When an O atom (bonded to 2 Ga and 1 Zn; 3.10 Å from the defect) at interstitial H (charge +1; as a hydroxyl; nearest metals Zn at 2.4 Å, Zn at 2.4 Å, Ga at 2.7 Å, In at 2.9 Å and Zn at 3.4 Å) in amorphous InGaZnO4 of low density (4.75 g/cm³) is calculated with r2SCAN (remark: such values missed their lab check; a learned potential made the glass), the quadrupole coupling C_Q of ¹⁷O is 5.19 MHz and the field-gradient asymmetry η is 0.69.